Calculated properties

We ran r2SCAN on a complex of Hf-site W and O-site C (WHf–CO) in baddeleyite-type HfO2 (remark: C_O–W_Hf can rearrange into a lower defect) and found that its association energy for C_O^{•} + W_Hf^{•} → (C_O-W_Hf)^{••} (isolated defects minus complex) is 1.78 eV, its association energy for C_O′ + W_Hf^{•} → (C_O-W_Hf)^{×} (isolated defects minus complex) is 3.23 eV, its association energy for C_O′′ + W_Hf^{•} → (C_O-W_Hf)′ (isolated defects minus complex) is 1.96 eV, its association energy for C_O′′ + W_Hf^{×} → (C_O-W_Hf)′′ (isolated defects minus complex) is 0.52 eV and its association energy for C_O′′ + W_Hf′ → (C_O-W_Hf)′′′ (isolated defects minus complex) is -0.09 eV.